Within DFT (r2SCAN), a Zn atom (bonded to 4 O; 3.96 Å from the defect) at an O vacancy (charge +2; the missing O was bonded to 2 In and 1 Zn; nearest metals In at 2.1 Å, In at 2.4 Å, Zn at 2.7 Å, Ga at 3.1 Å and Zn at 3.4 Å) in amorphous In-Ga-Zn oxide (In:Ga:Zn = 2:1:2) (remark: such values missed their lab check; a learned potential made the glass) is found to have a nuclear quadrupole coupling constant C_Q of ⁶⁷Zn of -19.6 MHz and an EFG asymmetry parameter η of 0.66. A Zn atom (bonded to 5 O; 3.49 Å from the defect) at an O vacancy (charge 0; the missing O was bonded to 1 In, 2 Ga and 1 Zn; nearest metals In at 1.6 Å, Zn at 2.0 Å, Ga at 2.3 Å, Ga at 2.5 Å and Ga at 2.8 Å) in amorphous InGaZnO4 was studied in DFT (r2SCAN) (remark: such values missed their lab check; a learned potential made the glass), where its nuclear quadrupole coupling constant C_Q of ⁶⁷Zn equals -17.4 MHz and its EFG asymmetry parameter η equals 0.68. Within HSE06 on r2SCAN geometries, a Zn atom (bonded to 4 O; to 5 O without the defect; 2.63 Å from the defect) at an O vacancy (charge +2; the missing O was bonded to 1 In, 1 Ga and 2 Zn; nearest metals Zn at 2.6 Å, Zn at 2.9 Å, Ga at 3.1 Å, In at 3.1 Å and In at 3.4 Å) in In-Ga-Zn oxide (amorphous, 3:1:2 metal atomic ratio) (remark: such values missed their lab check; a learned potential made the glass; includes a lasting rearrangement of the glass) is found to have a nuclear quadrupole coupling constant C_Q of ⁶⁷Zn of 15.6 MHz. Within HSE06 on r2SCAN geometries, a Zn atom (bonded to 3 O; to 4 O without the defect; 2.76 Å from the defect) at an O vacancy holding one H (charge -1; as H on metal; the missing O was bonded to 4 Zn; nearest metals Zn at 1.8 Å, Zn at 1.9 Å, Zn at 2.2 Å, Zn at 2.8 Å and Zn at 3.4 Å) in amorphous indium-zinc oxide (1:5 In:Zn) (remark: such values missed their lab check; a learned potential made the glass; it may ionize in a larger cell; metals trap two of the electrons, and in HSE06 such forms are almost never as stable as charge +1) is found to have a nuclear quadrupole coupling constant C_Q of ⁶⁷Zn of 50.4 MHz. Within LAK on r2SCAN geometries, a Zn atom (bonded to 4 O; 3.37 Å from the defect) at an O vacancy holding two H (charge +2; as one H on metal and a hydroxyl; the missing O was bonded to 2 In, 1 Ga and 1 Zn; nearest metals In at 1.6 Å, Ga at 2.4 Å, In at 2.5 Å, Zn at 2.8 Å and In at 3.7 Å) in amorphous In-Ga-Zn oxide (In:Ga:Zn = 4:1:1) (remark: such values missed their lab check; a learned potential made the glass; the sign means little, as η is near 1) is found to have a nuclear quadrupole coupling constant C_Q of ⁶⁷Zn of -24.3 MHz. Within HSE06 on r2SCAN geometries, a Zn atom (bonded to 4 O; 2.67 Å from the defect) at interstitial H (charge -1; as a hydroxyl; nearest metals Zn at 2.7 Å, In at 2.8 Å, In at 2.8 Å, In at 2.8 Å and Zn at 2.9 Å) in In-Ga-Zn oxide (amorphous, 5:1:3 metal atomic ratio) (remark: such values missed their lab check; a learned potential made the glass; it may ionize in a larger cell; metals trap two of the electrons, and in HSE06 such forms are almost never as stable as charge +1; includes a lasting rearrangement of the glass; the sign means little, as η is near 1) is found to have a nuclear quadrupole coupling constant C_Q of ⁶⁷Zn of 16.8 MHz. Within DFT (r2SCAN), a Zn atom (bonded to 4 O and 1 H; to 4 O without the defect; 2.17 Å from the defect) at interstitial H (charge -1; as H on metal; nearest metals Zn at 1.7 Å, Zn at 1.8 Å, Zn at 2.2 Å, Zn at 2.7 Å and Zn at 2.9 Å) in In-Ga-Zn oxide (amorphous, 1:1:4 metal atomic ratio) (remark: such values missed their lab check; a learned potential made the glass; usually not the lowest form at this charge) is found to have a nuclear quadrupole coupling constant C_Q of ⁶⁷Zn of 16.5 MHz and an EFG asymmetry parameter η of 0.65. Within DFT (r2SCAN), a Zn atom (bonded to 5 O; 3.71 Å from the defect) at an O vacancy (charge 0; the missing O was bonded to 2 In and 2 Zn; nearest metals Zn at 1.6 Å, In at 1.7 Å, In at 2.4 Å, Zn at 2.4 Å and Zn at 3.7 Å) in In-Ga-Zn oxide (amorphous, 2:1:3 metal atomic ratio) (remark: such values missed their lab check; a learned potential made the glass) is found to have a nuclear quadrupole coupling constant C_Q of ⁶⁷Zn of 16.7 MHz and an EFG asymmetry parameter η of 0.54. A Zn atom (bonded to 4 O; 2.66 Å from the defect) at interstitial H (charge -1; as a hydroxyl; nearest metals Zn at 2.6 Å, Zn at 2.6 Å, Zn at 2.6 Å, Zn at 2.7 Å and Zn at 2.7 Å) in amorphous gallium-zinc oxide (2:1 Ga:Zn) was studied in LAK on r2SCAN geometries (remark: such values missed their lab check; a learned potential made the glass; metals trap two of the electrons, and in HSE06 such forms are almost never as stable as charge +1; includes a lasting rearrangement of the glass), where its nuclear quadrupole coupling constant C_Q of ⁶⁷Zn equals 16.6 MHz. Within DFT (r2SCAN), a Zn atom (bonded to 4 O; 3.49 Å from the defect) at an O vacancy holding two H (charge 0; as two H on metals; the missing O was bonded to 1 In, 2 Ga and 1 Zn; nearest metals Ga at 1.8 Å, Ga at 2.1 Å, In at 2.1 Å, Zn at 2.6 Å and Zn at 3.6 Å) in In-Ga-Zn oxide (amorphous, 1:2:1 metal atomic ratio) (remark: such values missed their lab check; a learned potential made the glass) is found to have a nuclear quadrupole coupling constant C_Q of ⁶⁷Zn of -21.8 MHz and an EFG asymmetry parameter η of 0.61. A Zn atom (bonded to 5 O; to 4 O without the defect; 2.62 Å from the defect) at interstitial H (charge -1; as a hydroxyl; nearest metals Ga at 2.3 Å, Ga at 2.4 Å, Zn at 2.6 Å, Zn at 2.6 Å and Zn at 2.6 Å) in amorphous In-Ga-Zn oxide (In:Ga:Zn = 2:1:1) was studied in DFT (r2SCAN) (remark: such values missed their lab check; a learned potential made the glass; it may ionize in a larger cell; metals trap two of the electrons, and in HSE06 such forms are almost never as stable as charge +1), where its nuclear quadrupole coupling constant C_Q of ⁶⁷Zn equals 16.0 MHz and its EFG asymmetry parameter η equals 0.25. Within HSE06 on r2SCAN geometries, a Zn atom (bonded to 4 O; 3.32 Å from the defect) at interstitial H (charge -1; as a hydroxyl; nearest metals Zn at 2.2 Å, In at 2.4 Å, Zn at 2.5 Å, In at 2.6 Å and Zn at 2.6 Å) in amorphous indium-zinc oxide (1:3 In:Zn) (remark: such values missed their lab check; a learned potential made the glass; it may ionize in a larger cell; metals trap two of the electrons, and in HSE06 such forms are almost never as stable as charge +1; includes a lasting rearrangement of the glass) is found to have a nuclear quadrupole coupling constant C_Q of ⁶⁷Zn of -8.1 MHz. Within HSE06 on r2SCAN geometries, a Zn atom (bonded to 4 O; 3.81 Å from the defect) at interstitial H (charge -1; as H on metal; nearest metals Zn at 1.7 Å, In at 1.9 Å, Zn at 2.8 Å, Zn at 2.9 Å and Zn at 3.2 Å) in amorphous In-Ga-Zn oxide (In:Ga:Zn = 1:3:6) (remark: such values missed their lab check; a learned potential made the glass; usually not the lowest form at this charge) is found to have a nuclear quadrupole coupling constant C_Q of ⁶⁷Zn of 19.8 MHz. Within LAK on r2SCAN geometries, a Zn atom (bonded to 4 O; 3.10 Å from the defect) at interstitial H (charge -1; as H on metal; nearest metals Zn at 1.6 Å, Zn at 1.8 Å, Zn at 2.3 Å, Zn at 3.1 Å and In at 3.3 Å) in amorphous indium-zinc oxide (1:2 In:Zn) (remark: such values missed their lab check; a learned potential made the glass; usually not the lowest form at this charge; includes a lasting rearrangement of the glass) is found to have a nuclear quadrupole coupling constant C_Q of ⁶⁷Zn of 30.1 MHz. A Zn atom (bonded to 5 O; 2.51 Å from the defect) at interstitial H (charge -1; as a hydroxyl; nearest metals Zn at 2.5 Å, Ga at 2.5 Å, Ga at 2.6 Å, Ga at 2.8 Å and Ga at 3.2 Å) in In-Ga-Zn oxide (amorphous, 2:3:1 metal atomic ratio) was studied in LAK on r2SCAN geometries (remark: such values missed their lab check; a learned potential made the glass; metals trap two of the electrons, and in HSE06 such forms are almost never as stable as charge +1), where its nuclear quadrupole coupling constant C_Q of ⁶⁷Zn equals 5.3 MHz. A Zn atom (bonded to 4 O; 3.81 Å from the defect) at interstitial H (charge -1; as a hydroxyl; nearest metals Zn at 2.6 Å, In at 2.7 Å, In at 2.8 Å, In at 3.0 Å and Ga at 3.2 Å) in amorphous In-Ga-Zn oxide (In:Ga:Zn = 2:2:1) was studied in HSE06 on r2SCAN geometries (remark: such values missed their lab check; a learned potential made the glass; metals trap two of the electrons, and in HSE06 such forms are almost never as stable as charge +1; includes a lasting rearrangement of the glass; the sign means little, as η is near 1), where its nuclear quadrupole coupling constant C_Q of ⁶⁷Zn equals 10.3 MHz. A Zn atom (bonded to 4 O at 1.93 to 2.00 Å) in amorphous In-Ga-Zn oxide (In:Ga:Zn = 4:2:3) (defect-free, quenched sample 6) was studied in HSE06 on r2SCAN geometries (remark: such values missed their lab check; a learned potential made the glass), where its nuclear quadrupole coupling constant C_Q of ⁶⁷Zn equals 14.3 MHz. Within LAK on r2SCAN geometries, a Zn atom (with a share of the trapped electrons; neighbours O at 1.90, 1.93 and 2.05 Å; nearest metal In at 2.64 Å; 4.1 Å from the defect) at interstitial H (charge -1; as a hydroxyl; nearest metals Zn at 2.1 Å, In at 2.4 Å, Zn at 2.5 Å, Zn at 2.6 Å and Zn at 2.9 Å) in In-Ga-Zn oxide (amorphous, 5:1:6 metal atomic ratio) (remark: such values missed their lab check; a learned potential made the glass; the structure isn't a minimum in HSE06; it may ionize in a larger cell; metals trap two of the electrons, and in HSE06 such forms are almost never as stable as charge +1; includes a lasting rearrangement of the glass) is found to have a nuclear quadrupole coupling constant C_Q of ⁶⁷Zn of -20.5 MHz and an EFG asymmetry parameter η of 0.76. Within LAK on r2SCAN geometries, a Zn atom (bonded to 4 O; 2.95 Å from the defect) at an O vacancy holding one H (charge +1; as H on metal; the missing O was bonded to 1 In, 1 Ga and 2 Zn; nearest metals Ga at 1.7 Å, Zn at 2.1 Å, Zn at 2.3 Å, In at 2.8 Å and Ga at 3.5 Å) in In-Ga-Zn oxide (amorphous, 1:3:2 metal atomic ratio) (remark: such values missed their lab check; a learned potential made the glass) is found to have a nuclear quadrupole coupling constant C_Q of ⁶⁷Zn of 18.4 MHz. A Zn atom (bonded to 5 O; to 4 O without the defect; 3.97 Å from the defect) at an O vacancy holding two H (charge +2; as one H on metal and a hydroxyl; the missing O was bonded to 3 In and 1 Ga; nearest metals Ga at 1.7 Å, In at 2.3 Å, In at 2.6 Å, In at 2.9 Å and In at 3.3 Å) in In-Ga-Zn oxide (amorphous, 3:1:1 metal atomic ratio) was studied in HSE06 on r2SCAN geometries (remark: such values missed their lab check; a learned potential made the glass), where its nuclear quadrupole coupling constant C_Q of ⁶⁷Zn equals -12.0 MHz. Within DFT (r2SCAN), a Zn atom (bonded to 4 O; 2.86 Å from the defect) at an O vacancy (charge +2; the missing O was bonded to 1 Ga and 2 Zn; nearest metals Ga at 2.3 Å, Zn at 2.9 Å, Ga at 2.9 Å, Zn at 2.9 Å and Ga at 3.3 Å) in amorphous Ga-Zn oxide (Ga:Zn = 5:1) (remark: such values missed their lab check; a learned potential made the glass; the sign means little, as η is near 1) is found to have a nuclear quadrupole coupling constant C_Q of ⁶⁷Zn of -24.5 MHz and an EFG asymmetry parameter η of 0.99. A Zn atom (bonded to 4 O; 2.83 Å from the defect) at interstitial H (charge +1; as a hydroxyl; nearest metals Ga at 2.4 Å, Zn at 2.6 Å, Zn at 2.8 Å, Ga at 2.8 Å and In at 3.0 Å) in amorphous In-Ga-Zn oxide (In:Ga:Zn = 1:1:2) was studied in DFT (r2SCAN) (remark: such values missed their lab check; a learned potential made the glass), where its nuclear quadrupole coupling constant C_Q of ⁶⁷Zn equals 19.3 MHz and its EFG asymmetry parameter η equals 0.60. Within HSE06 on r2SCAN geometries, a Zn atom (bonded to 4 O; 3.86 Å from the defect) at an O vacancy (charge +2; the missing O was bonded to 2 Ga and 1 Zn; nearest metals Zn at 2.7 Å, Ga at 2.7 Å, Ga at 3.1 Å, Zn at 3.7 Å and Ga at 3.8 Å) in amorphous gallium-zinc oxide (1:1 Ga:Zn) (remark: such values missed their lab check; a learned potential made the glass) is found to have a nuclear quadrupole coupling constant C_Q of ⁶⁷Zn of 19.2 MHz. Within LAK on r2SCAN geometries, a Zn atom (bonded to 4 O at 1.87 to 2.05 Å) in amorphous indium-zinc oxide (1:1 In:Zn) (no defects, quench #1) (remark: such values missed their lab check; a learned potential made the glass) is found to have a nuclear quadrupole coupling constant C_Q of ⁶⁷Zn of -21.3 MHz.